DFT results

Crystal & Symmetry & System & Theory & Result \\
\hline
Br$_2$Cl$_2$Cs$_2$Pb & #139 & (100)-oriented surface, film thickness 8.4 Å & r2SCAN & EA 2.37 eV \\
PtS$_6$SnZr & #8 & - & r2SCAN+rVV10 & electron band mass 1.00 m0 \\
Ge$_2$Si & #164 & - & r2SCAN & computed energy band gap 0.64 eV \\
GeSi$_5$W$_3$ & #107 & - & N12 & average DOS within approximately ±0.2 eV of the Fermi level 0.111 states/eV per atom \\